r2SCAN with HSE06 band edges gives $\mathrm{F_{O}}$ in aluminum tungsten oxide AlWO$_4$ (C2/m, no. 12) (8j, frac. coords. 0.15 0.25 0.3) (remark: further charges may be stable) an emission width at 300 K (hole capture at charge 0) of 0.57 eV.
r2SCAN with HSE06 band edges gives interstitial Pr in NaPrO2 (I41/amd) (remark: further charges may be stable) a unpaired electrons outside 4f shells (charge +3) of 0.00 and a unpaired electrons outside 4f shells (charge +2) of 1.
r2SCAN+U predicts that a (0001)-oriented surface of BaNi$_3$V$_2$O$_8$(OH)$_2$ (R$\bar{3}$m, no. 166) (terminated by a half layer of BaO$_2$, with H beneath) has a moment within spheres of topmost atoms (Ni) of 1.67 μB.
r2SCAN+rVV10 with HSE06 band edges gives $\mathrm{V_{As}}$ in SbAs$_3$Te$_6$ (P2$_1$/m, no. 11) (atomic position 2e: 0.58, 0.25, 0.63) a transition level above valence band (+1/-3) of 0.29 eV and a transition level below conduction band (+1/-3) of 0.37 eV.